SnGa5P2As2Sb2 (P1), dopants close together by r²SCAN -> closest separation of the Sn atom pair 3.706 Å